First-principles data

Compound & Symmetry & System & Method & Remark & Result \\
\hline
vacuum-separated Hf$_{0.5}$Zr$_{0.5}$O$_2$ (010) slab containing 6 cation planes and constructed from the antipolar orthorhombic structure (space group Pbca) & - & indexed on a 10.0 × 5.2 × 5.1 Å cell, Hf and Zr in alternate planes, at -1.5% biaxial strain, bare & r2SCAN+rVV10 & the same calculation in HSE06 missed its lab check; the k-mesh can miss a band edge & ionisation energy (from the bulk band edge, face with the higher vacuum level) 8.47 eV; ionisation energy (from the bulk band edge, face with the lower vacuum level) 8.26 eV \\
N on O's site in amorphous Ga-Zn oxide (Ga:Zn = 1:1) & - & at an O site originally bonded to Ga at 1.88 Å, Ga at 1.88 Å, Ga at 1.97 Å, Fermi level at the conduction band minimum, against ½N2 and ½O2 & r2SCAN & a learned potential made the glass; not checked against measurements, and a related check on crystals missed; one site in one model & formation energy (charge +1) 5.90 eV; formation energy (charge -1) 3.27 eV \\
Si & #227 & ordered substitutional alloy with As occupying 1/8 of the Si sites, neutral Si7As cell of symmetry P-43m, in tension along [111], other stresses relaxed & r2SCAN & - & transverse strain (along [1-10], at 15% tensile strain) -2.4 %; transverse strain (along [1-10], at 17.5% tensile strain) -2.6 %; transverse strain (along [1-10], at 20% tensile strain) -2.7 %; transverse strain (along [1-10], at 22.5% tensile strain) -2.7 %; transverse strain (along [1-10], at 25% tensile strain) -2.7 % \\
bare Ru(0001) & - & band of the Ru-S stretch of S bonded to C and three Ru (the lower in wavenumber of 2 such; one mode per cell) at the reacting site after the step EtSH → SEt* + H* (EtSH dissociates at a bond to H), 1.0 nm² cell & rev-vdW-DF2 & such values missed their lab check in r2SCAN+rVV10; the product may have lower forms & harmonic wavenumber 306 cm-1 \\
TiN(111), with a full layer of O in the places of the next N, and H on one O in three & - & reaction O-H* + RuO4 → O* and (RuO4·H)*, 0.93 nm² cell & optB88-vdW//r2SCAN+rVV10 & r2SCAN+rVV10 missed its lab check on barriers & transition-state energy (relative to the separated reactants) -3.06 eV \\
diffusion of the Co vacancy along the coincidence interface of Si-terminated CoSi2(111) with Si-terminated 3C-SiC(111) & - & matched at 9:13 surface cells, rotated by 13.9°, SiC strained by 1.5% and 1.5% & PBEsol & the same calculation in r2SCAN missed its lab check; an idealized interface & migration barrier (along [-101]) 2.53 eV; migration barrier (along [1-21]) 2.53 eV; migration barrier in the easiest direction minus the bulk's -0.03 eV; migration barrier in the easiest direction minus the bulk's, plus the segregation energy -0.84 eV \\
CH$_3$NCH$_2$ on the Al/Sc-terminated (111) surface of Al$_3$Sc & - & - & detailed balance with unit sticking on RPBE//rev-vdW-DF2 & the same calculation in rev-vdW-DF2 missed its lab check on binding energies & log10 of the desorption rate constant in s⁻¹ (200 °C) 6.9; log10 of the desorption rate constant in s⁻¹ (300 °C) 8.8; log10 of the desorption rate constant in s⁻¹ (400 °C) 10.0 \\
InGaZnO$_4$ in the amorphous state & - & O atom (bonded to 1 Ga and 3 Zn at 1.81 to 2.19 Å), defect-free, quenched sample 1 & LAK on r2SCAN geometries & such values missed their lab check; a learned potential made the glass & quadrupole coupling C_Q of ¹⁷O -3.22 MHz \\
HfO$_2$(-111) (monoclinic, fluorinated, F coverage 18.3 nm⁻²) & - & N atom (bonded to 2 C and Hf, and to Hf of the surface; N-C 1.47 to 1.48 Å, N-Hf 2.30 Å, N-surface Hf 2.45 Å) of intact adsorbed Hf(NMe2)4, coverage 0.76 per nm² & HSE06 ΔSCF on r2SCAN+rVV10 geometries & not checked against measurements; the surface is metastable, as it has a lower form; a bond of the surface opens & core-level N 1s binding-energy shift (relative to N bonded to 2 C and Hf in gaseous Hf(NMe2)4) 2.03 eV \\
bare Mo(110) & - & reaction [C4H9O3P]H* + HfCl4 → [C4H9O3P]HfCl3* + HCl at a full inhibitor layer of butylphosphonic acid (bound by BuPO3H2 → PC4H10O3* + ½ H2; 5.9 per nm²), 1.54 nm² cell & r2SCAN+rVV10 & not checked against measurements; from a constrained structure, not a true saddle & transition-state energy (relative to the separated reactants) 4.20 eV; activation barrier (from the adsorbed state) 4.57 eV \\
the aqueous cleavage of the Si-Si bond of Si(OSiH3)2(SiH3)-SiH3 (a cluster model of silicon under its native oxide) by water & - & 3 further explicit waters, in pure water, direct path with no adduct & PBE0-D3(BJ)/SMD//B3LYP-D4 & this method missed its lab check & Gibbs energy barrier at 25 °C (largest rise from the reactants or any minimum reached first) 89.9 kJ/mol; log10 of the Eyring rate per bond in s⁻¹ (25 °C, in pure water) -3.0 \\
pristine cobalt (0001) substrate & - & C atom (in C6H6N; bonded to H and 2 C, and to 2 Co of the surface) of the adsorbed product of the step aniline → NHPh* + H* (aniline dissociates at a bond to H), coverage 1.19 per nm² & RPBE ΔSCF on r2SCAN+rVV10 geometries & its lab check passed, but had no case like this; the product may have lower forms & core-level C 1s binding energy (from the Fermi level, calibrated to one measured line) 284.65 eV \\
amorphous SiO2 with 4.1 OH per nm² & - & reaction O-H* + Ru(tmm)(CO)3 → O-Ru(CO)3(tmm·H)* (Ru(tmm)(CO)3 = tricarbonyl(trimethylenemethane)ruthenium) at a full inhibitor layer of butyltrihydroxysilane (bound by Si(nBu)(OH)3 + H* → SiC4H11O2* + H2O; 2.8 per nm²), less one molecule per cell,, 1.45 nm² cell & optB88-vdW//r2SCAN+rVV10 & not checked against measurements; one patch of a glass that a learned potential made; the slab has a lower form & transition-state energy (relative to the separated reactants) 0.04 eV; activation barrier (from the adsorbed state) 0.95 eV; shift of the transition-state energy by the inhibitor (inhibited less uninhibited surface, each at its best site) 0.14 eV; reaction energy (from the separated reactants to the adsorbed products) -0.91 eV \\
β-Si$_3$N$_4$(0001) slab carrying 6.0 OH and 6.0 NH per square nanometer & - & recoil ejection of Si(OH) from the surface, kick along the outward normal to the group Si(OH) as a whole, which has 3 Si-N bonds to the surface and whose Si lies 1.31 Å below the highest atom, 1.50 nm² cell at 0 K, one trajectory after a recoil of 22.09 eV & r2SCAN molecular dynamics & - & magnetic moment within the Si(OH)'s atomic spheres (at 5.58 fs) 0.00 μB; magnetic moment within the Si(OH)'s atomic spheres (at 11.2 fs) 0.00 μB; magnetic moment within the Si(OH)'s atomic spheres (at 17.85 fs) 0.00 μB; magnetic moment within the Si(OH)'s atomic spheres (at 26.11 fs) 0.28 μB; magnetic moment within the Si(OH)'s atomic spheres (at 35.83 fs) 0.23 μB; magnetic moment within the Si(OH)'s atomic spheres (at 47.36 fs) 0.01 μB \\
monoclinic ZrO$_2$ & #14 & point defect Al$_{\mathrm{Zr}}$, net spin 1 μB at charge 0 and 0 μB at charge -1 & r2SCAN & the same atoms are lower as another defect; such barriers missed their lab check, and real ones can be far lower & classical capture barrier from the configuration-coordinate curves (electron capture at charge 0) 1.72 eV \\
amorphous Al$_2$O$_3$ with 7.2 OH/nm² & - & reaction [C6H6N]* + Mo(MeCp)(CO)2(NO) → [C6H6N]Mo(MeCp)(CO)(NO)* + CO (Mo(MeCp)(CO)2(NO) = dicarbonyl(methylcyclopentadienyl)(nitrosyl)molybdenum) at a full inhibitor layer of aniline (bound by aniline + OH* → C6H6N* + H2O; 4.5 per nm²), 1.11 nm² cell, gas at 10 Pa & transition-state theory on HSE06-D3(BJ)//r2SCAN+rVV10 & not checked against measurements; from a constrained structure, not a true saddle; one patch of a glass that a learned potential made; the final products' energy is unknown; the slab has a lower form; with estimated vibrations & log10 of the net rate per site in s⁻¹, ignoring competing reactions (150 °C) -54.5; log10 of the net rate per site in s⁻¹, ignoring competing reactions (250 °C) -44.6; log10 of the net rate per site in s⁻¹, ignoring competing reactions (350 °C) -37.8 \\
SrNi$_2$P$_4$ & #70 & r2SCAN structure, axes a < b < c & LAK & - & mean Fermi velocity 3.99 ×10⁵ m/s \\
SiHF$_3$* → SiF$_3$* + H* on Ir(111) & - & - & harmonic transition-state theory on RPBE//rev-vdW-DF2 & the path may rise further; it probably has a faster way to split; only an estimate, as no saddle converged; the reactant is unbound in this method, so this means little & log10 of the forward rate constant in s⁻¹ (200 °C) 12.2; log10 of the forward rate constant in s⁻¹ (300 °C) 12.2; log10 of the forward rate constant in s⁻¹ (400 °C) 12.2 \\
h-BN-like Al$_{0.67}$Sc$_{0.33}$N with 2.08% Gd substitution on the cation sublattice, layers constrained to be planar & - & stress-free, one quasi-random Al31Sc16GdN48 cell & r2SCAN+rVV10 & - & volume per cation site 22.12 Å³; c/a ratio 1.248 \\
CoSi$_2$ & #225 & fluorite-type structure, under a constant hydrostatic tension of 2 GPa, in tension along [100], other stresses relaxed, stress and strain counted from the hydrostatic state & r2SCAN & run without spin, though a magnetic state lies lower at the highest stress; past the first instability in r2SCAN & strain enthalpy (at 15% tensile strain) 88.5 meV/atom; strain enthalpy (at 17.5% tensile strain) 116.5 meV/atom; strain enthalpy (at 20% tensile strain) 147.5 meV/atom; strain enthalpy (at 22.5% tensile strain) 182.7 meV/atom; strain enthalpy (at 25% tensile strain) 222.3 meV/atom; strain enthalpy (at 27.5% tensile strain) 265.9 meV/atom \\
gaseous HfH2Cl2 & - & name: dichlorodihydridohafnium & binary-encounter-Bethe (BEB) theory on Hartree-Fock orbitals with an ωB97M-V threshold & not checked against measurements; Hartree-Fock's electronic state may differ from DFT's & total electron-impact ionization cross section at 12 eV 0.0907 Å²; total electron-impact ionization cross section at 15 eV 1.24 Å²; total electron-impact ionization cross section at 20 eV 4.20 Å²; total electron-impact ionization cross section at 30 eV 7.75 Å²; total electron-impact ionization cross section at 50 eV 10.3 Å²; total electron-impact ionization cross section at 70 eV 10.8 Å² \\
BN & #216 & 1/6[11-2](111) slip, in the glide set, under 2% tensile biaxial strain in the plane & LDA on r2SCAN geometries & not checked against measurements & unstable stacking fault energy (relaxed only along the normal) 3249 mJ/m²; fault energy after the whole slip (relaxed only along the normal) 246 mJ/m² \\
a-InGaZnO (In:Ga:Zn = 2:1:1) & - & O atom (neighbours Ga at 1.86 Å (which has 4 O), In at 2.18 Å (4 O), In at 2.19 Å (5 O), Zn at 2.22 Å (4 O); 2.68 Å from the defect) at an O vacancy holding one H (charge +1; as H on metal; the missing O was bonded to 2 Ga and 1 Zn; nearest metals Ga at 1.8 Å, Zn at 1.9 Å, Ga at 2.6 Å, Ga at 2.7 Å and Ga at 3.7 Å) & HSE06 ΔSCF on r2SCAN geometries & not checked against measurements; a learned potential made the glass; without the cell's charged background, about 0.2 eV higher per unit of positive charge & core-level O 1s binding-energy shift (relative to its element's mean in the defect-free film) 0.77 eV \\
F⁻-promoted hydrolytic cleavage of the Si–N bond of SiF$_3$-NHSiH$_3$ (a cluster representing silicon nitride) in water & - & 3 further explicit waters, etchant at 1 mol/L, associative path & DLPNO-CCSD(T)/CBS//B3LYP-D4 plus ωB97M-V/SMD solvation & this method missed its lab check; the change with temperature is unreliable; another path, with a much lower barrier, may be taken instead; ωB97M-V's Si-N barriers are far below those from measured etch rates & log10 of the Eyring rate per bond in s⁻¹ (80 °C, 1 mol/L of etchant) 1.7 \\